Simulation summary

SrLaAsS (space group R3m), neutral S interstitial, 28-atom cell / PBEsol+D3(BJ) / calculated widest gap near the Fermi level 0.757 eV / calculated gap between filled and empty levels 0.757 eV
BaI4 (space group P-1), (100) surface, 11.5 Å film / revTPSS (remark: doubtful: it includes the strain energy of another functional's geometry) / surface energy 0.11 J/m²
monoclinic Ga₂In₂AsSb₃ (space group Pm, No. 6) / PBEsol0 / calculated gap between filled and empty levels 0.057 eV
ζ-Sn₃Cu₁₀ (space group P6₃/m, No. 176), Cu-site Li (site 1 of 4), 1 in every 20 substituted / r²SCAN+rVV10 / density of states within about 0.4 eV of the Fermi level 0.208 states/eV per atom
triclinic Al₂Ga₂In₃As₇ (space group P1, No. 1) / DFT-r2SCAN / calculated widest gap near the Fermi level 0.863 eV / calculated gap between filled and empty levels 0.863 eV
tetragonal SnPt₉Mg₂ (space group P4/mmm, No. 123), neutral Pt vacancy (site 3 of 4), pure-element reservoirs, 24-atom supercell / vdW-DF-cx (remark: doubtful: it includes the strain energy of another functional's geometry) / formation energy 2.33 eV
tetragonal MnTiSc₂Si₂ (space group P4̄m2, No. 115), neutral H interstitial, pure-element reservoirs, 24-atom supercell / DFT-PBEsol / formation energy -0.80 eV
monoclinic CoZrHfSi₂ (space group C2/m, No. 12) / MACE-MPA-0 (machine-learned potential) / shear modulus (Hill average) 93.50 GPa / Young's modulus (Hill average) 233.7 GPa / Poisson's ratio (Hill average) 0.250 / longitudinal speed of sound in a polycrystal 5.872 km/s / transverse speed of sound in a polycrystal 3.390 km/s / elastic Debye temperature 447.4 K